Calculated properties

crystal & case & functional & remark & pre-reactive complex energy relative to the separated reactants (free molecule and empty glass) [eV] \\
\hline
hydrogenated amorphous silicon, with 10% H (modelled as H12Si108) & reaction Si-Si + HBr → Si-Br + H-Si of one molecule with one Si-Si bond, at one 2.33 Å bond picked for a low transition state, with the attacked Si bonded to 4 Si, and the leaving Si to 4 Si at angles of 89°, 111° and 134° to the bond & PBE0-D3(BJ) on r2SCAN+rVV10 geometries & not checked against measurements; a learned potential made the glass; some cells of the glass have a lower form & -0.54 \\
Si$_2$N$_2$O glass & reaction Si-O + CH3OH → Si-OCH3 + H-O of one molecule with one Si-O bond, for cleavage of one 1.63 Å bond chosen for its low transition- and final-state energies, with attack on Si bound to 3 O and 1 N, the leaving O bridging 2 Si at 120° & r2SCAN+rVV10 & not checked against measurements; a learned potential made the glass & -0.70 \\
La$_2$Si$_2$O$_7$ glass & reaction Si-O + HF → Si-F + H-O of one molecule with one Si-O bond, for cleavage of one typical 1.61 Å bond between the Si under attack (bound to 4 O) and the departing O (bound to 1 Si and 3 La, at 94°, 96° and 145° to that bond) & PBE0-D3(BJ) on r2SCAN+rVV10 geometries & not checked against measurements; a learned potential made the glass; other bonds change too; the search is unsure in glasses with a metal & -0.49 \\
Nb$_2$O$_5$ glass & reaction Nb-O + HF → Nb-F + H-O of one molecule with one Nb-O bond, single typical site: bond length 1.83 Å, Nb under attack with 5 O neighbors, departing O with 2 Nb neighbors and a bond angle of 136° & PBE0-D3(BJ) on r2SCAN+rVV10 geometries & not checked against measurements; a learned potential made the glass; the search is unsure in glasses with a metal & -0.44 \\
Si$_{30}$B$_8$O$_{72}$ glass (a borosilicate with cation ratio B:Si = 4:15) & reaction Si-O + H2 → Si-H + H-O of one molecule with one Si-O bond, single typical site: bond length 1.62 Å, Si under attack with 4 O neighbors, departing O with 2 Si neighbors and a bond angle of 136° & r2SCAN on r2SCAN+rVV10 geometries & not checked against measurements; the glass is a bond-switching model & 0.16 \\
ZnSnO$_3$ glass & reaction Zn-O + NH3 → Zn-NH2 + H-O of one molecule with one Zn-O bond, attack at the Zn of one ZnO4 unit, on a typical 2.09 Å bond whose leaving O is linked to 2 Sn and 1 Zn at 95° and 140° to it & r2SCAN+rVV10 & not checked against measurements; a learned potential made the glass; other bonds change too; the search is unsure in glasses with a metal & 1.27 \\
H-free amorphous silicon oxycarbide with 9 at.% C (Si$_{42}$C$_{10}$O$_{64}$ model) & reaction Si-O + CH3OH → Si-OCH3 + H-O of one molecule with one Si-O bond, single typical site: bond length 1.63 Å, Si under attack with 4 O neighbors, departing O with 2 Si neighbors and a bond angle of 134° & PBE0-D3(BJ) on r2SCAN+rVV10 geometries & not checked against measurements; the glass is a bond-switching model & -0.59 \\
amorphous Hf2Si2O5N2 & reaction Hf-O + HBr → Hf-Br + H-O of one molecule with one Hf-O bond, at one 2.02 Å bond picked for a low transition state, with the attacked Hf bonded to 3 O and 2 N, and the leaving O to 1 Si and 1 Hf at an angle of 104° to the bond & r2SCAN+rVV10 & not checked against measurements; a learned potential made the glass; the search is unsure in glasses with a metal & 0.41 \\
amorphous Si4O5N2 & reaction Si-N + H2 → Si-H + H-N of one molecule with one Si-N bond, at one 1.74 Å bond picked as typical, with the attacked Si bonded to 2 O and 2 N, and the leaving N to 3 Si at angles of 115° and 126° to the bond & rev-vdW-DF2 on r2SCAN+rVV10 geometries & not checked against measurements; a learned potential made the glass & 0.05 \\
borophosphosilicate glass with three B and two P to 14 Si (modelled as Si28B6P4O75) & reaction B-O + CH3OH → B-OCH3 + H-O of one molecule with one B-O bond, at one 1.35 Å bond picked for a low product, with the attacked B bonded to 3 O, and the leaving O to 1 B and 1 Si at an angle of 155° to the bond & PBE0-D3(BJ) on r2SCAN+rVV10 geometries & not checked against measurements; the glass is a bond-switching model & -0.67 \\
GeSe$_2$ glass & reaction Se-Se + H2S → Se-SH + H-Se of one molecule with one Se-Se bond, at one 2.36 Å bond picked as typical, with the attacked Se bonded to 1 Se and 1 Ge, and the leaving Se to 1 Ge and 1 Se at an angle of 98° to the bond & r2SCAN+rVV10 & not checked against measurements; a learned potential made the glass & -0.24 \\
HfSiO$_4$ glass & reaction Si-O + HBr → Si-Br + H-O of one molecule with one Si-O bond, local geometry of one site picked for low-energy transition and final states: 1.6 Å bond from the attacked Si (4 O ligands) to the leaving O (bound to 2 Si, 130° apart) & r2SCAN on r2SCAN+rVV10 geometries & not checked against measurements; a learned potential made the glass; other bonds change too; the search is unsure in glasses with a metal & 0.68 \\
porous organosilicate glass (SiCOH) with a CH3:Si ratio of 2:3 (Si$_{27}$C$_{18}$O$_{45}$H$_{54}$ model) & reaction Si-O + CH3OH → Si-OCH3 + H-O of one molecule with one Si-O bond, a single typical 1.62 Å bond between the attacked Si (bound to 3 O, 1 C) and the leaving O (bound to 2 Si, bond angle 150°) & r2SCAN+rVV10 & not checked against measurements; the glass is a bond-switching model & -0.39 \\
Si-rich a-SiN:H with 13 at.% H (Si$_{52}$N$_{56}$H$_{16}$ model) & reaction Si-Si + H2 → Si-H + H-Si of one molecule with one Si-Si bond, for cleavage of one typical 2.37 Å bond between the Si under attack (bound to 1 H, 2 N, 1 Si) and the departing Si (bound to 2 N, 2 Si, at 105°, 115° and 124° to that bond) & r2SCAN+rVV10 & not checked against measurements; the glass is a bond-switching model & 1.68 \\
low-density SiO$_2$ glass & reaction Si-O + NH3 → Si-NH2 + H-O of one molecule with one Si-O bond, single typical site: bond length 1.63 Å, Si under attack with 4 O neighbors, departing O with 2 Si neighbors and a bond angle of 136° & PBE0-D3(BJ) on r2SCAN+rVV10 geometries & not checked against measurements; the glass is a bond-switching model & -0.05 \\
As$_2$Se$_3$ glass & reaction As-Se + H2 → As-H + H-Se of one molecule with one As-Se bond, for one 2.44 Å As–Se bond chosen for its low-energy transition state, attacked As coordinated by 3 Se, leaving Se by 2 As, As–Se–As angle 84° & rev-vdW-DF2 on r2SCAN+rVV10 geometries & not checked against measurements; a learned potential made the glass & 0.25 \\
amorphous La2O3 & reaction La-O + H2 → La-H + H-O of one molecule with one La-O bond, at one 2.39 Å bond picked for a low transition state and for a low product, with the attacked La bonded to 6 O, and the leaving O to 3 La at angles of 105° and 106° to the bond & PBE0-D3(BJ) on r2SCAN+rVV10 geometries & not checked against measurements; a learned potential made the glass; the search is unsure in glasses with a metal & 0.04 \\
amorphous SnO2 & reaction Sn-O + NH3 → Sn-NH2 + H-O of one molecule with one Sn-O bond, at one 2.01 Å bond picked for a low transition state, with the attacked Sn bonded to 6 O, and the leaving O to 3 Sn at angles of 132° and 138° to the bond & rev-vdW-DF2 on r2SCAN+rVV10 geometries & not checked against measurements; a learned potential made the glass; other bonds change too; the search is unsure in glasses with a metal & 0.11 \\
MgSiO$_3$ glass & reaction Mg-O + H2 → Mg-H + H-O of one molecule with one Mg-O bond, one 2.02 Å Mg–O bond selected for low product energy, attacked Mg with 5 O neighbours, leaving O with 1 Si and 2 Mg neighbours at 91° and 137° to the bond & rev-vdW-DF2 on r2SCAN+rVV10 geometries & not checked against measurements; a learned potential made the glass; other bonds change too; the search is unsure in glasses with a metal; counted from a lower form of the glass & 0.06 \\
hydrogenated amorphous carbon (a-C:H) with 36% H (modelled as C96H54) & reaction C=C + HBr → C(Br)-CH of one molecule with one C=C bond, at one 1.32 Å bond picked as typical, with the attacked C bonded to 3 C, and the double bond's other C to 3 C at angles of 116° and 126° to the bond & r2SCAN on r2SCAN+rVV10 geometries & not checked against measurements; the glass is a bond-switching model & -0.04 \\
amorphous hydrogenated silicon carbide (a-SiC:H) containing 42 at.% hydrogen (Si$_{40}$C$_{44}$H$_{60}$ model) & reaction Si-Si + CH3OH → Si-OCH3 + H-Si of one molecule with one Si-Si bond, one 2.39 Å Si–Si bond picked for a low transition state, attacked Si bonded to 2 C and 2 Si, leaving Si bonded to 1 H, 2 C and 1 Si at 98°, 116° and 116° to the bond & PBE0-D3(BJ) on r2SCAN+rVV10 geometries & not checked against measurements; the glass is a bond-switching model & 0.11 \\
Si$_{40}$O$_{40}$N$_{18}$C$_{10}$H$_{14}$ model of amorphous SiOCN with 11 at.% hydrogen & reaction Si-C + CH3OH → Si-OCH3 + H-C of one molecule with one Si-C bond, at a typical Si–C linkage of 1.84 Å, target Si bonded to 1 O and 3 C, leaving C to 2 H and 2 Si, with Si–C–X angles of 105°, 109° and 114° & r2SCAN on r2SCAN+rVV10 geometries & not checked against measurements; the glass is a bond-switching model & -0.45 \\
amorphous SiOₓ with x = 1.75 (modelled as Si40O70) & reaction Si-O + HCl → Si-Cl + H-O of one molecule with one Si-O bond, at one 1.62 Å bond picked as typical, with the attacked Si bonded to 3 O and 1 Si, and the leaving O to 2 Si at an angle of 156° to the bond & PBE0-D3(BJ) on r2SCAN+rVV10 geometries & not checked against measurements; the glass is a bond-switching model & 0.90 \\
GeO$_2$ glass & reaction Ge-O + HBr → Ge-Br + H-O of one molecule with one Ge-O bond, for one 1.74 Å Ge–O bond chosen for its low-energy transition state, attacked Ge coordinated by 4 O, leaving O by 2 Ge, Ge–O–Ge angle 131° & r2SCAN on r2SCAN+rVV10 geometries & not checked against measurements; a learned potential made the glass & 0.10 \\
a-SiOₓ (x = 1.5, Si$_{44}$O$_{66}$ model) & reaction Si-O + H2 → Si-H + H-O of one molecule with one Si-O bond, cleavage of one 1.66 Å bond selected for a low-lying TS, attacked Si coordinated to 3 O and 1 Si, departing O to 2 Si, bond angle 121° at that O & PBE0-D3(BJ) on r2SCAN+rVV10 geometries & not checked against measurements; the glass is a bond-switching model & -0.09 \\
hydrogenated amorphous silicon carbonitride (SiCN:H) with 21% H (modelled as Si46N32C26H28) & reaction Si-H + HCl → Si-Cl + H2 of one molecule with one Si-H bond, at one 1.5 Å bond picked as typical, with the attacked Si bonded to H at 1.50, C at 1.78, C at 1.82 and C at 1.97 Å, and the leaving H to 1 Si & r2SCAN on r2SCAN+rVV10 geometries & not checked against measurements; the glass is a bond-switching model; this glass's gap and easiest reactions may be those of defects & -0.23 \\
WO$_3$ glass & reaction W-O + NH3 → W-NH2 + H-O of one molecule with one W-O bond, single typical site: bond length 1.93 Å, W under attack with 6 O neighbors, departing O with 2 W neighbors and a bond angle of 109° & rev-vdW-DF2 on r2SCAN+rVV10 geometries & not checked against measurements; a learned potential made the glass; its cells are open ones, with large voids; the search is unsure in glasses with a metal & -0.74 \\
organosilicate glass (SiCOH) with CH2 as a quarter of its bridges (modelled as Si32C16O48H32) & reaction Si-C + HBr → Si-Br + H-C of one molecule with one Si-C bond, at one 1.87 Å bond picked for a low product, with the attacked Si bonded to 2 O and 2 C, and the leaving C to 2 H and 2 Si at angles of 103°, 114° and 116° to the bond & r2SCAN+rVV10 & not checked against measurements; the glass is a bond-switching model & -0.40 \\
amorphous GeS2 & reaction Ge-S + HCl → Ge-Cl + H-S of one molecule with one Ge-S bond, at one 2.35 Å bond picked for a low transition state, with the attacked Ge bonded to 2 S, and the leaving S to 2 Ge at an angle of 83° to the bond & rev-vdW-DF2 on r2SCAN+rVV10 geometries & not checked against measurements; a learned potential made the glass & -0.14 \\
CaMgSi$_2$O$_6$ glass & reaction Mg-O + NH3 → Mg-NH2 + H-O of one molecule with one Mg-O bond, magnesium–oxygen bond of 1.99 Å taken as representative, attacked magnesium with 5 O neighbours, leaving oxygen bonded to 1 Si, 1 Mg and 1 Ca at 101° and 114° to the bond & rev-vdW-DF2 on r2SCAN+rVV10 geometries & not checked against measurements; a learned potential made the glass; other bonds change too; the search is unsure in glasses with a metal & 0.00 \\